Sc3InO6 (space group Pc) by r2SCAN meta-GGA -> formation energy from the elements -3.3 eV per atom
hexagonal Ti₃MoW₂Se₁₂ (space group P6̄2m) by DFT-LDA (remark: doubtful: it includes the strain energy of another functional's geometry) -> formation energy from the elements -0.8 eV per atom